DFT results

Calculations on ScHfTi [P-6m2] with r²SCAN yield a reflectance at a wavelength of 450 nm of 55 %, a reflectance at a wavelength of 550 nm of 57 %, a reflectance at a wavelength of 633 nm of 54 % and a reflectance at a wavelength of 650 nm of 53 %.
Calculations on NpTa$_4$O$_{12}$ [I4/mmm, #139] with HSE yield a calculated direct band gap of 3.58 eV.
Calculations on Ir3Ge2 [Cmcm] with r²SCAN yield an imaginary part of the interband dielectric function at 0.5 eV of 12, an imaginary part of the interband dielectric function at 0.75 eV of 16, an imaginary part of the interband dielectric function at 1 eV of 27, an imaginary part of the interband dielectric function at 1.25 eV of 24, an imaginary part of the interband dielectric function at 1.5 eV of 21 and an imaginary part of the interband dielectric function at 2 eV of 20.
Calculations on Rb3Rh2Br9 [P63/mmc] with r2SCAN + SOC yield a valence-band spin splitting of 0.00 meV, a k-linear spin-splitting coefficient of the valence band of 0.00 eV Å, a SOC-induced conduction-band spin splitting of 0.00 meV and a CB spin-splitting coefficient α of 0.00 eV Å.
Calculations on KTlBe2F8 [C2/m] with r²SCAN yield a cell volume per atom of 14.6 Å3/atom.
With r2SCAN+U, we obtain for Bi17W3O33 [P1] an effective mass of holes in a direction inclined at 6° to [10$\bar{1}$] of 2.0 m₀, an effective mass of holes in a direction inclined at 11° to [111] of 10 m₀ and an effective mass of holes in a direction inclined at 10° to [1$\bar{1}$1] of 24 m₀.
Calculations on YSc$_2$Cu$_2$ [Cmcm, #63] with r²SCAN yield an imaginary part of the interband dielectric function at 0.5 eV of 75, an imaginary part of the interband dielectric function at 0.75 eV of 54, an imaginary part of the interband dielectric function at 1 eV of 28, an imaginary part of the interband dielectric function at 1.25 eV of 17, an imaginary part of the interband dielectric function at 1.5 eV of 14 and an imaginary part of the interband dielectric function at 2 eV of 11.
With r²SCAN, we obtain for RhIrIn$_2$ [Pmmm, #47] an average volume of rhodium atoms by Bader partitioning of 17.8 Å³, an average volume of iridium atoms by Bader partitioning of 20.0 Å³ and an average volume of indium atoms by Bader partitioning of 14.3 Å³.
Calculations on La$_3$CoCu$_2$ [Pnma, #62] with r²SCAN yield an electronic density of states at the Fermi level N(E$_F$) of 0.87 per eV per atom.
With r2SCAN+rVV10 shifted to the HSE06 gap, we obtain for CsBaVSe4 [P21/m] a static index of refraction (electronic only) of 2.45, an electronic contribution to the dielectric constant of 6.00, an index of refraction at 589 nm of 2.99, a long-wavelength birefringence of 0.158, a Δn at 589 nm of 0.545 and an absorption threshold for vertical transitions at α = 1 μm⁻¹ of 2.06 eV.
With r2SCAN+rVV10, we obtain for GeSb2Se4 [R-3m] a number of electrons in occupied 4p states per Se atom of 4.4 and a centre of gravity of the occupied Se 4p states with respect to the top of the valence band of -3.32 eV.
With r2SCAN+rVV10, we obtain for In3Se [R-3m] a formation energy from the elements of -0.28 eV/atom.